Computed values

According to LDA, Se replacing N (site 2 of 6) in AlB$_5$N$_6$ (#8) (substitution level 1/18) has a total spin moment per cell of 1 μ_B and a largest local magnetic moment (spin contribution) of 0.465 μ_B.
At the PBEsol level, a neutral missing O atom (next to 2 Nb and 1 Zr) in HfZrNb$_2$O$_8$ (#6) (supercell size: 24 atoms) shows an average outward movement of the atoms coordinating the defect site of -0.057 Å and a displacement d$_{max}$ of the most displaced host atom of 0.202 Å.
According to LDA, the (110) surface of LaNiSi (#109) (4.4 Å thin film) has a γ$_{surf}$ of 1.36 J m-2.
According to rev-vdW-DF2, the (11$\bar{2}$0) surface of Cs$_6$O$_2$ICl (#187) (16.2 Å thin film) (remark: doubtful: it includes the strain energy of another functional's geometry) has a γ$_{surf}$ of 0.14 J m-2.
According to LDA, Pb$_2$GeSn (#160) has a density of states within about 0.4 eV of the Fermi energy of 0.231 states/eV per atom.
According to PW91, the (11$\bar{2}$0) surface of hexagonal diamond Si (H-terminated 7.7 Å slab) has a calculated minimum vertical band gap of 2.049 eV. As measured, bulk Si (phase not stated) has a smallest direct gap of 3.4 eV (4 K).
According to PBEsol, the (100) surface of PtPdSi (#12) (6.5 Å thin film) has a density of states within about 0.2 eV of the Fermi energy of 0.268 states/eV per atom.
At the LDA level, MnSe$_2$ (#205) shows a density of states within about 0.4 eV of the Fermi energy of 0.830 states/eV per atom, a spin polarisation in the vicinity of the Fermi level of -79.79 % and a largest local magnetic moment (spin contribution) of 1.358 μ_B. As measured, MnSe2 (cubic, Pa-3) has an ordered moment of 5 μB (for Mn, 4.2 K).
According to mBJ, LuAlO3 (R3c) has an electron band mass of 0.47 m0.
At the PBEsol level, RuNiAl$_2$ (#123) shows a heat of formation of -0.69 eV per atom.
At the PBE level, a neutral missing O atom (site 2 of 8) in ZrTi$_3$O$_8$ (#8) (relative to the pure elements, supercell of 36 atoms) (remark: doubtful: it includes the strain energy of another functional's geometry) shows a formation energy E$_f$ of 5.30 eV.
According to PBEsol, the (100) surface of BaCa2As2 (Cmc21) (9.3 Å film) has a γ$_{surf}$ of 0.68 J m-2.
According to PET-OMat-S+D3(BJ) (machine-learned potential), SrCaTi$_2$O$_6$ (#225) has a mean atomic volume of 11.8 A^3/atom.
According to PBE+D3(BJ), an ultrathin sheet of NbS$_2$ (#194) (4-layer stack) has a work function of 6.10 eV.
According to WC, a film with its surfaces parallel to the (110) planes of BaTe (thickness of about 10 Å, with substitution of the outermost Ba by Sr) has a calculated minimum vertical band gap of 2.086 eV.
At the LDA level, HfTiS$_2$Se$_2$ (#164) (remark: doubtful) shows a density of states within about 0.4 eV of the Fermi energy of 0.252 states/eV per atom.